DFT results

* HfZrCSb [P-3m1, no. 164], neutral vacant hafnium site, calculated in a cell of 32 atoms: r2SCAN density of states within about 0.4 eV of the Fermi level 0.452 states/eV per atom
* VPt₂Pd₆ [Fmmm, no. 69], nickel on the platinum site, 1 in every 6 substituted: PBEsol density of states within about 0.4 eV of the Fermi level 1.056 states/eV per atom, spin polarisation near the Fermi level -1.93 %, net spin moment of the cell 0.271 μB, largest spin moment on one atom 0.169 μB
* YPdGe₂ [P2₁/m, no. 11]: r²SCAN+SOC density of states within about 0.4 eV of the Fermi level 0.321 states/eV per atom
* Y6As2SbBi3 [P-1]: MS0 density of states within about 0.4 eV of the Fermi level 0.155 states/eV per atom
* A15 Nb₃Al, copper on the niobium site, 1 in every 24 substituted: r²SCAN+SOC density of states within about 0.4 eV of the Fermi level 0.982 states/eV per atom
* V₂GaC [P6₃/mmc, no. 194], hafnium on the gallium site, 1 in every 8 substituted: HISS density of states within about 0.4 eV of the Fermi level 0.371 states/eV per atom
* NiZnAl₄ [Fddd, no. 70], iron on the aluminum site, 1 in every 16 substituted: HISS density of states within about 0.4 eV of the Fermi level 0.261 states/eV per atom, spin polarisation near the Fermi level -1.99 %, net spin moment of the cell 3.196 μB, largest spin moment on one atom 3.452 μB
* VMo2CrN4 [P-6m2], Nb substituting for Mo, 1 in 8: HSE03 density of states within about 0.4 eV of the Fermi level 0.368 states/eV per atom